Relaxed structures from a DFT study of Si on Ga's site at the As core of the perfect 60° dislocation in GaAs (F-43m)

They can include metastable forms and reference structures, such as a clean host or a free molecule. Learned potentials proposed many of the starting structures, and made any amorphous part.

The defect in the dipole's cell (As288Ga287Si, charge -1), relaxed in r2SCAN:
576
Lattice="18.9511 -19.7375 -0.8986 22.6495 19.7375 0.508 0 0 16.0337" pbc="T T T"
As 24.834 -0.434 -0.222
As 23.027 -3.713 0.028
Ga 18.362 -2.897 0.037
Ga 25.329 -2.872 0.023
Ga 23.186 -6.176 0.149
As 20.646 -16.866 0.199
Ga 23.031 -16.037 0.184
As 23.19 -13.567 0.226
Ga 25.555 -12.777 0.234
As 25.607 -10.283 0.225
Ga 20.93 -9.456 0.226
As 20.88 -6.996 0.178
As 27.959 -6.929 0.206
As 16.132 -3.771 0.175
As 30.336 -3.441 0.189
Ga 16.121 -16.029 0.264
As 16.273 -13.574 0.328
Ga 18.581 -12.741 0.264
As 18.625 -10.287 0.275
Ga 27.954 -9.451 0.262
Ga 16.287 -6.2 0.255
Ga 30.299 -6.001 0.27
Ga 14.073 -9.469 0.401
As 14.023 -7.051 0.422
As 11.298 -0.578 0.391
As 11.784 -10.271 0.512
Ga 11.716 -3 0.472
Ga 32.87 -2.741 0.492
Ga 9.494 -6.328 0.634
As 7.179 -7.025 0.725
As 9.51 -3.94 0.75
As 40.42 -0.439 0.657
As 33.493 -0.317 0.736
Ga 35.902 0.449 0.688
As 36.458 2.873 0.836
Ga 5.175 -2.858 0.869
As 5.714 -0.441 1.043
Ga 8.139 0.321 1.049
Ga 1.199 0.435 1.029
Ga 32.139 3.978 1.008
Ga 34.444 7.06 0.961
As 8.8 2.732 1.113
As 29.904 3.117 1.143
As 32.133 6.367 1.06
Ga 11.339 3.34 1.21
As 11.318 5.934 1.207
Ga 27.567 7.088 1.24
Ga 29.824 10.304 1.166
Ga 13.641 6.883 1.308
As 13.652 9.416 1.263
As 27.531 9.508 1.257
Ga 15.993 10.253 1.341
Ga 22.969 10.277 1.347
As 16.057 12.746 1.349
Ga 25.332 13.59 1.337
Ga 25.45 3.748 1.41
As 18.395 6.125 1.399
As 25.319 6.193 1.35
Ga 20.7 6.969 1.397
As 20.664 9.432 1.372
As 23.026 12.734 1.377
Ga 18.417 13.549 1.393
As 25.503 16.04 1.414
As 14.445 -0.654 1.49
As 16.239 2.77 1.453
As 23.219 2.858 1.503
Ga 18.536 3.653 1.479
As 18.612 16.015 1.455
Ga 20.988 16.861 1.461
Ga 16.633 0.304 1.727
Ga 23.648 0.421 1.749
As 21.404 -0.448 1.784
As 28.28 -0.358 1.772
Ga 21.814 -2.89 2.011
As 19.542 -3.726 2.064
As 26.611 -3.661 2.07
Ga 28.953 -2.774 2.123
Ga 30.27 0.91 2.065
Ga 19.535 -16.024 2.21
Ga 22.04 -12.738 2.231
As 22.093 -10.272 2.23
Ga 24.424 -9.458 2.22
As 24.392 -6.982 2.167
Ga 19.71 -6.178 2.182
Ga 26.719 -6.143 2.187
Ga 14.984 -2.915 2.186
As 17.195 -16.88 2.254
As 19.708 -13.565 2.26
As 29.12 -10.345 2.276
Ga 17.489 -9.465 2.29
As 17.433 -7.024 2.258
As 31.474 -6.902 2.302
Ga 15.182 -12.722 2.351
As 15.2 -10.289 2.391
Ga 12.876 -6.258 2.446
Ga 33.848 -6.131 2.448
Ga 10.64 -9.51 2.544
As 12.787 -3.853 2.466
As 34.006 -3.643 2.501
As 10.617 -7.114 2.609
Ga 36.44 -2.865 2.563
As 36.954 -0.432 2.679
Ga 39.335 0.424 2.662
Ga 6.08 -6.198 2.753
Ga 8.476 -3.084 2.795
Ga 32.569 0.737 2.786
As 6.168 -3.769 2.85
Ga 35.463 3.799 2.86
As 35.538 6.221 2.944
As 2.266 -0.418 3.03
Ga 4.655 0.428 3.049
As 33.172 3.092 2.98
As 9.084 -0.723 3.077
As 5.201 2.859 3.089
Ga 7.65 3.613 3.121
As 7.757 6.104 3.144
Ga 30.997 7.124 3.088
As 30.966 9.524 3.148
Ga 28.763 3.91 3.165
As 28.72 6.317 3.226
Ga 10.146 6.85 3.197
Ga 12.485 10.298 3.246
As 12.672 2.638 3.259
As 14.873 6.098 3.34
As 24.113 9.455 3.344
Ga 26.395 10.311 3.276
As 26.429 12.745 3.325
Ga 13.215 0.145 3.391
As 26.602 2.914 3.42
Ga 14.973 3.606 3.395
As 21.88 6.154 3.406
Ga 17.198 6.948 3.388
Ga 24.158 7.006 3.357
As 17.175 9.429 3.354
Ga 19.503 10.255 3.375
As 19.567 12.722 3.394
Ga 21.897 13.561 3.39
Ga 24.429 16.887 3.431
As 19.763 2.844 3.514
Ga 22.035 3.697 3.486
As 22.091 16.019 3.453
Ga 20.173 0.399 3.733
Ga 27.057 0.499 3.729
As 17.924 -0.466 3.761
As 24.842 -0.436 3.794
As 23.031 -3.715 4.043
Ga 25.333 -2.875 4.034
Ga 18.355 -2.893 4.051
As 20.638 -16.864 4.205
Ga 23.021 -16.026 4.196
As 23.188 -13.559 4.232
Ga 25.554 -12.77 4.244
As 25.607 -10.279 4.232
Ga 20.93 -9.459 4.238
As 20.881 -6.999 4.192
As 27.961 -6.933 4.211
Ga 23.188 -6.179 4.161
As 16.131 -3.787 4.174
As 30.338 -3.442 4.197
Ga 16.121 -16.03 4.275
As 16.272 -13.574 4.343
Ga 18.581 -12.743 4.277
As 18.625 -10.29 4.29
Ga 27.957 -9.457 4.264
Ga 16.281 -6.214 4.27
Ga 30.3 -6.003 4.276
Ga 14.07 -9.471 4.414
As 14.014 -7.052 4.434
As 11.173 -0.632 4.402
As 11.785 -10.281 4.527
Ga 11.65 -3.015 4.472
Ga 32.872 -2.741 4.5
Ga 9.477 -6.36 4.64
As 7.163 -7.044 4.735
As 40.398 -0.438 4.654
As 33.496 -0.316 4.746
Ga 35.907 0.45 4.698
As 9.471 -3.981 4.762
As 36.458 2.874 4.845
Ga 5.171 -2.857 4.879
Ga 1.164 0.441 5.024
Ga 32.14 3.976 5.017
Ga 34.445 7.053 4.972
As 5.71 -0.442 5.055
Ga 8.154 0.322 5.061
As 8.821 2.74 5.123
As 32.132 6.364 5.069
As 29.904 3.114 5.152
Ga 11.361 3.423 5.218
As 11.315 5.982 5.23
Ga 27.561 7.08 5.247
Ga 29.815 10.288 5.174
Ga 13.647 6.905 5.318
As 13.655 9.431 5.273
As 27.523 9.498 5.265
Ga 15.997 10.26 5.349
Ga 25.33 13.588 5.345
Ga 25.445 3.742 5.417
As 18.402 6.141 5.408
As 25.314 6.187 5.358
Ga 20.706 6.975 5.406
As 20.666 9.438 5.38
Ga 22.971 10.279 5.356
As 23.024 12.735 5.384
As 16.058 12.751 5.357
Ga 18.417 13.551 5.399
As 25.5 16.038 5.419
As 16.249 2.816 5.455
As 23.212 2.855 5.508
Ga 18.548 3.673 5.49
As 18.608 16.017 5.459
Ga 20.981 16.86 5.463
As 14.468 -0.566 5.575
Ga 16.689 0.368 5.705
As 21.377 -0.449 5.779
As 28.284 -0.36 5.784
Ga 23.628 0.417 5.751
Ga 21.808 -2.889 6.019
As 19.535 -3.725 6.073
As 26.615 -3.663 6.079
Ga 14.937 -2.938 6.136
Ga 28.956 -2.776 6.133
Ga 30.273 0.909 6.078
Ga 19.536 -16.028 6.222
Ga 22.042 -12.741 6.243
As 22.096 -10.275 6.241
Ga 24.426 -9.459 6.231
As 24.395 -6.983 6.177
Ga 19.704 -6.178 6.191
Ga 26.722 -6.145 6.194
As 17.196 -16.883 6.264
As 19.71 -13.569 6.271
As 29.118 -10.328 6.288
Ga 17.486 -9.464 6.304
As 17.427 -7.022 6.275
As 31.476 -6.894 6.311
Ga 15.179 -12.714 6.365
As 15.194 -10.278 6.41
Ga 12.869 -6.243 6.456
Ga 33.851 -6.127 6.457
As 12.741 -3.833 6.472
As 34.01 -3.64 6.511
Ga 10.64 -9.508 6.554
As 10.614 -7.113 6.62
Ga 36.445 -2.863 6.573
As 36.961 -0.431 6.691
Ga 39.344 0.421 6.678
Ga 6.073 -6.201 6.763
Ga 8.464 -3.089 6.808
Ga 32.572 0.737 6.797
As 6.156 -3.774 6.86
Ga 35.464 3.799 6.872
As 2.216 -0.421 7.017
Ga 4.577 0.442 7.016
As 33.173 3.093 6.991
As 35.538 6.222 6.958
As 9.003 -0.716 7.112
As 5.196 2.859 7.088
Ga 7.653 3.614 7.128
As 7.756 6.109 7.15
Ga 30.997 7.123 7.097
Ga 28.761 3.909 7.173
As 28.718 6.315 7.234
Ga 10.137 6.876 7.215
As 30.966 9.523 7.156
As 12.662 2.699 7.272
As 14.876 6.111 7.35
Ga 12.486 10.309 7.256
Ga 26.393 10.308 7.285
As 26.423 12.742 7.334
Ga 13.118 0.225 7.405
As 26.6 2.913 7.427
Ga 14.983 3.622 7.412
As 21.883 6.156 7.415
Ga 17.202 6.957 7.398
Ga 24.16 7.006 7.366
As 17.176 9.436 7.363
As 24.112 9.454 7.353
Ga 19.504 10.257 7.384
As 19.564 12.723 7.401
Ga 21.892 13.559 7.397
Ga 24.411 16.882 7.431
As 19.769 2.851 7.523
Ga 22.04 3.699 7.496
As 22.078 16.016 7.457
Ga 20.166 0.404 7.739
Ga 27.05 0.497 7.734
As 17.909 -0.45 7.767
As 24.833 -0.438 7.796
As 23.028 -3.714 8.048
Ga 25.331 -2.875 8.041
Ga 18.339 -2.883 8.05
As 20.641 -16.868 8.216
Ga 23.024 -16.039 8.205
As 23.19 -13.569 8.243
As 25.608 -10.28 8.242
Ga 20.932 -9.458 8.246
As 20.881 -6.998 8.199
As 27.961 -6.925 8.221
Ga 23.187 -6.178 8.168
As 16.1 -3.75 8.161
As 30.341 -3.44 8.207
Ga 16.123 -16.033 8.284
As 16.275 -13.578 8.349
Ga 25.554 -12.773 8.253
Ga 18.583 -12.745 8.286
As 18.627 -10.29 8.299
Ga 27.953 -9.444 8.273
Ga 16.265 -6.188 8.274
Ga 30.302 -5.999 8.286
Ga 14.061 -9.441 8.431
As 11.105 -0.598 8.407
As 11.783 -10.269 8.541
As 13.995 -7.013 8.462
Ga 11.615 -2.975 8.491
Ga 32.875 -2.74 8.51
Ga 9.473 -6.344 8.647
As 7.161 -7.044 8.742
As 40.414 -0.44 8.673
Ga 35.909 0.448 8.709
As 9.448 -3.97 8.787
As 33.499 -0.317 8.755
Ga 5.136 -2.868 8.882
As 36.459 2.872 8.855
As 5.566 -0.44 9.018
Ga 32.14 3.98 9.027
Ga 34.445 7.062 8.984
Ga 7.944 0.265 9.082
Ga 1.188 0.434 9.051
As 8.783 2.692 9.117
As 32.133 6.369 9.08
As 29.904 3.119 9.162
Ga 11.326 3.421 9.23
As 11.306 5.987 9.239
Ga 29.815 10.291 9.181
Ga 13.643 6.909 9.328
Ga 27.562 7.081 9.256
As 13.655 9.435 9.282
As 27.523 9.499 9.274
Ga 25.447 3.743 9.425
As 18.406 6.147 9.416
As 25.315 6.188 9.367
Ga 20.71 6.978 9.415
As 20.666 9.439 9.388
Ga 15.998 10.264 9.358
Ga 22.97 10.277 9.365
As 23.018 12.732 9.392
As 16.06 12.755 9.366
Ga 18.419 13.553 9.41
Ga 25.321 13.584 9.353
As 25.474 16.031 9.422
As 16.258 2.831 9.465
As 23.215 2.856 9.517
Ga 18.558 3.68 9.5
As 18.613 16.018 9.471
Ga 20.989 16.86 9.477
As 14.438 -0.539 9.56
Ga 16.67 0.382 9.717
As 21.375 -0.446 9.783
As 28.282 -0.358 9.79
Ga 23.628 0.418 9.756
Ga 21.803 -2.886 10.021
As 19.528 -3.719 10.071
As 26.613 -3.661 10.087
Ga 14.922 -2.912 10.143
Ga 28.955 -2.773 10.14
Ga 30.271 0.911 10.082
Ga 19.539 -16.031 10.232
As 22.098 -10.276 10.249
Ga 24.427 -9.46 10.239
As 24.395 -6.983 10.185
Ga 19.703 -6.173 10.195
Ga 26.721 -6.143 10.204
As 17.199 -16.885 10.273
As 19.713 -13.572 10.279
Ga 22.044 -12.743 10.25
As 29.115 -10.317 10.295
Ga 17.486 -9.455 10.307
As 17.423 -7.009 10.272
As 31.476 -6.895 10.322
Ga 15.181 -12.718 10.367
As 15.198 -10.282 10.406
Ga 12.846 -6.17 10.486
Ga 33.852 -6.128 10.468
As 12.708 -3.737 10.522
As 34.012 -3.64 10.521
Ga 10.642 -9.484 10.568
As 10.609 -7.083 10.634
Ga 36.447 -2.865 10.584
As 36.963 -0.433 10.701
Ga 39.346 0.419 10.689
Ga 6.06 -6.209 10.767
Ga 8.388 -2.986 10.786
Ga 32.571 0.737 10.804
As 6.125 -3.794 10.859
As 9.083 -0.703 10.935
Ga 35.463 3.799 10.88
As 33.173 3.093 10.999
As 35.539 6.222 10.964
As 2.249 -0.421 11.055
Ga 4.632 0.42 11.084
As 5.198 2.85 11.103
Ga 7.651 3.603 11.112
Ga 30.999 7.134 11.108
Ga 28.762 3.916 11.183
As 7.754 6.102 11.158
As 28.722 6.323 11.243
Ga 10.126 6.894 11.212
As 30.97 9.537 11.166
As 12.681 2.729 11.268
Ga 12.486 10.308 11.267
Ga 26.388 10.304 11.294
As 26.414 12.733 11.341
As 26.602 2.917 11.437
Ga 14.992 3.648 11.414
As 14.887 6.131 11.358
As 21.882 6.155 11.425
Ga 17.211 6.968 11.406
Ga 24.159 7.004 11.376
As 17.18 9.445 11.373
As 24.108 9.451 11.362
Ga 19.508 10.263 11.393
As 19.568 12.728 11.412
Ga 21.897 13.562 11.408
Ga 13.263 0.262 11.5
As 19.772 2.85 11.531
Ga 22.042 3.698 11.505
As 22.088 16.019 11.473
Ga 24.425 16.884 11.452
Ga 20.164 0.402 11.744
Ga 27.05 0.5 11.741
As 17.903 -0.447 11.782
As 24.834 -0.435 11.802
Ga 25.329 -2.873 12.047
As 23.026 -3.712 12.053
Ga 18.345 -2.88 12.056
As 20.644 -16.869 12.228
Ga 23.028 -16.037 12.213
As 20.881 -6.997 12.202
As 27.961 -6.928 12.232
Ga 23.187 -6.176 12.175
As 16.105 -3.739 12.164
As 30.339 -3.44 12.215
Ga 16.123 -16.032 12.291
As 23.191 -13.568 12.253
Ga 25.556 -12.776 12.26
Ga 18.583 -12.744 12.29
As 18.627 -10.288 12.3
As 25.608 -10.283 12.252
Ga 20.932 -9.458 12.251
Ga 27.954 -9.45 12.288
Ga 16.271 -6.18 12.278
Ga 30.3 -6 12.296
As 16.275 -13.577 12.354
Ga 14.068 -9.455 12.422
As 14.009 -7.03 12.438
As 11.785 -10.269 12.544
Ga 32.874 -2.74 12.518
Ga 11.654 -2.826 12.598
As 7.184 -7.007 12.749
Ga 9.493 -6.263 12.657
As 9.475 -3.866 12.748
As 11.325 -0.368 12.742
As 40.414 -0.44 12.686
Ga 35.909 0.448 12.716
As 33.498 -0.316 12.763
Ga 5.166 -2.857 12.889
As 36.46 2.872 12.863
Ga 8.23 0.263 12.978
Ga 32.139 3.98 13.034
Ga 34.445 7.062 12.989
As 5.744 -0.459 13.058
Ga 1.187 0.433 13.067
As 8.821 2.728 13.113
As 32.133 6.37 13.087
As 29.903 3.12 13.169
Ga 11.309 3.5 13.182
As 11.303 6.027 13.235
Ga 29.829 10.32 13.191
Ga 13.648 6.908 13.338
Ga 27.569 7.093 13.265
As 13.656 9.433 13.294
As 27.535 9.515 13.281
Ga 25.45 3.748 13.435
As 18.408 6.15 13.426
As 25.321 6.195 13.376
Ga 20.712 6.982 13.425
As 20.668 9.442 13.398
Ga 15.998 10.261 13.37
Ga 22.972 10.281 13.375
As 23.024 12.736 13.404
As 16.06 12.752 13.377
Ga 18.419 13.551 13.42
Ga 25.329 13.588 13.363
As 25.497 16.035 13.442
As 16.282 2.816 13.462
As 23.217 2.86 13.527
Ga 18.57 3.687 13.511
As 18.614 16.017 13.482
Ga 20.989 16.86 13.489
As 14.598 -0.536 13.635
As 21.377 -0.444 13.793
As 28.28 -0.358 13.797
Ga 16.8 0.393 13.817
Ga 23.629 0.42 13.762
Ga 21.806 -2.885 14.029
As 19.534 -3.723 14.076
As 26.61 -3.66 14.094
Ga 28.952 -2.773 14.148
Ga 30.269 0.912 14.088
Ga 19.538 -16.027 14.239
Ga 24.426 -9.46 14.247
As 24.393 -6.983 14.193
Ga 19.706 -6.176 14.2
Ga 26.719 -6.143 14.213
Ga 14.98 -2.936 14.196
As 17.198 -16.883 14.282
As 19.71 -13.568 14.286
Ga 22.042 -12.741 14.258
As 22.095 -10.274 14.256
As 29.117 -10.33 14.311
Ga 17.487 -9.459 14.31
As 17.428 -7.016 14.274
As 31.475 -6.897 14.33
Ga 15.181 -12.717 14.372
As 15.198 -10.282 14.409
Ga 12.882 -6.251 14.473
Ga 33.85 -6.129 14.476
As 12.782 -3.84 14.481
As 34.01 -3.641 14.529
Ga 10.639 -9.485 14.567
As 10.614 -7.083 14.627
Ga 36.445 -2.864 14.592
As 36.961 -0.432 14.71
Si 12.614 0.224 14.67
Ga 39.345 0.421 14.699
Ga 6.084 -6.187 14.778
Ga 8.478 -3.056 14.823
Ga 32.568 0.737 14.81
As 6.172 -3.76 14.876
Ga 35.463 3.799 14.886
Ga 4.669 0.415 15.05
As 33.172 3.092 15.005
As 35.539 6.222 14.97
As 9.09 -0.698 15.113
As 2.272 -0.425 15.056
As 5.21 2.849 15.108
Ga 7.659 3.602 15.114
Ga 30.999 7.133 15.114
As 12.6 2.628 15.166
Ga 28.762 3.915 15.191
As 7.759 6.099 15.168
Ga 10.136 6.873 15.24
As 30.969 9.535 15.172
As 28.722 6.322 15.252
Ga 12.485 10.306 15.277
Ga 26.399 10.316 15.302
As 26.602 2.917 15.446
Ga 14.985 3.534 15.416
As 14.85 6.048 15.364
As 21.887 6.16 15.434
Ga 17.181 6.924 15.416
Ga 24.164 7.011 15.384
As 17.165 9.412 15.382
As 24.117 9.46 15.37
Ga 19.495 10.245 15.402
As 19.562 12.715 15.421
As 26.434 12.75 15.351
Ga 21.893 13.556 15.417
As 19.777 2.85 15.543
Ga 22.045 3.704 15.516
As 22.088 16.015 15.482
Ga 24.426 16.883 15.458
Ga 27.051 0.5 15.749
As 17.976 -0.455 15.844
Ga 20.212 0.409 15.78
